DFT results

| crystal | space group | system | theory | result |
|---|---|---|---|---|
| cubic AlIrMgTi | F-43m | absolute temperature 300 K | r2SCAN meta-GGA | frequency ω at which the normalized cumulative κ_L of 100 nm grains reaches 50% 86 cm-1; frequency ω at which the normalized cumulative κ_L of 100 nm grains reaches 90% 245 cm-1 |
| monoclinic Au2CaGeS2Se2 | C2 | - | r²SCAN and r²SCAN+rVV10 | n_b 2.450; index of refraction (polarization at polar angle 57° from z, azimuth 0° from x) 2.537; index of refraction (polarization at polar angle 33° from z, azimuth 180° from x) 2.760 |